Computed values

Sn2HfSe6 (R-3, rhombohedral), at 2 GPa by HSE06+D3(BJ) → volume 23.6 Å³ per atom
AuZr (P4/nmm, tetragonal) by PET-OMAD-S (machine-learned potential) → bulk modulus B0 131 GPa
SnGdO (P4/nmm, tetragonal) by GGA-PBEsol → heat of formation -2.25 eV per atom
Hg2ZnSeTe2 (Imm2), at 3 GPa by GGA-PBEsol (remark: without LO-TO splitting) → ω_max(Γ) 201 1/cm
BaSe2O6 (R3, rhombohedral) by DFT-LDA → heat of formation -0.98 eV per atom
Ni4HgCa (F-43m, cubic) by GGA-PBEsol → volume 13.8 Å³ per atom
ordered Ga0.75Al0.25As (Amm2, orthorhombic) by r²SCAN → heat of formation -0.50 eV per atom
Ir2LaB2N (I4/mmm, tetragonal), +1.6% strain applied along the [001] axis by SevenNet-0 (machine-learned potential) → softest optical mode frequency at q = 0 (negative if unstable) 66.49 1/cm
Ga2In2PSbN2 (Pm, monoclinic) by GGA-PBEsol → heat of formation 0.02 eV per atom
LaIr2SiAs (I4mm) by BLYP → volume 19.5 Å³ per atom
ZrSSe (P6_3mc, hexagonal) by r2SCAN+D3(BJ) → softest optical mode frequency at q = 0 (negative if unstable) 21.48 1/cm
Mo2NbZrN4 (Pmm2, orthorhombic) by PET-OMat-S (machine-learned potential) → heat of formation -0.85 eV per atom